Computed values

A (001) surface slab of RuFeIr3 intermetallic (thickness t ≈ 10 Å (ordered-cell indices), Co substitution at the outermost Ir sites) was studied in BEEF-vdW, where its magnetic moment equals 0.64 μ_B/atom.
Neutral C at an interstitial site (C_i) in barium copper gallium sulfide BaCu2GaS4 (I-42m) (32-atom host supercell, chemical potentials taken from the elemental phases) was studied in optB88-vdW (remark: doubtful: it includes the strain energy of another functional's geometry), where its formation energy E_f equals 3.27 eV.
Within r2SCAN+rVV10, a sheet of NiO2 (P63mc) (3 layers) is found to have an orientationally averaged effective hole mass (harmonic average) of 2.807 mₑ.
A sheet of Hf2ZrTi2S10 (C2/m) (2 layers) was studied in r2SCAN+D3(BJ), where its orientationally averaged effective hole mass (harmonic average) equals 0.238 mₑ.
The (110) surface of Y5InAl4 intermetallic (P4/mmm) (5.1-Å-thick slab) was studied in r2SCAN, where its work function equals 3.11 eV.
The (11-20) surface of Ni2CuAl4 intermetallic (R3m) (5.5-Å-thick slab) was studied in PBEsol, where its γ_surf equals 1.54 J/m^2.
Within r2SCAN+D3(BJ), a neutral Ag-site vacancy (V_Ag) (next to 8 Ag, 2 Mg and 4 Y) in MgY2Ag5 intermetallic (I4/mmm) (periodic cell with 32 atoms) is found to have a density of states within about 0.4 eV of the Fermi energy of 0.510 states/eV per atom.
Within r2SCAN, a neutral Al-on-Ti antisite (site 3 of 5) in Ti5NbAl2C4 (P3m1) (48-atom cell, from the pure elements) is found to have a formation energy E_f of 1.83 eV.
Hf4Ni3Cu (Pm) was studied in LDA, where its density of states within about 0.4 eV of the Fermi energy equals 0.749 states/eV per atom.
A sheet of In3GaTe2Se2 (Pm) (2 layers) was studied in HSE12, where its theoretical minimum direct energy gap equals 1.778 eV.
Within PBEsol, Pd substituting for Al in zinc-blende AlP (F-43m) (1 in 27) (remark: doubtful) is found to have a substitution energy E_sub of 2.21 eV.
Within r2SCAN, a neutral La-site vacancy (V_La) (next to 16 Al) in La2AuAl7 intermetallic (P4mm) (periodic cell with 40 atoms) is found to have a mean outward relaxation of the nearest neighbours around the defect of -0.023 Å and a maximum host-atom displacement of 0.065 Å.
Within HSE06, a Cd-on-Al substitution (Cd_Al) in PdAl intermetallic (P2_13) (1 out of 16) is found to have a density of states within about 0.4 eV of the Fermi energy of 0.262 states/eV per atom.
Ir4Ni5 intermetallic (I4/mmm) was studied in PET-OMat-S (machine-learned potential), where its frequency of the lowest Γ-point optical mode (negative values denote imaginary frequencies) equals 117.2 1/cm.
Within r2SCAN, a Br-on-S substitution (Br_S) (next to 2 Sn and 1 Zr) in a sheet of ZrSnS2Te2 (1 out of 12) (remark: doubtful) is found to have a work function of 5.54 eV.
Experiment gives ZnS (F-43m) a band gap of 3.7 eV (zincblende, 300 K). sphalerite (ZnS) was studied in sX-LDA, where its theoretical max. energy gap near E_F equals 3.091 eV and its theoretical energy gap between occupied and unoccupied states equals 3.091 eV.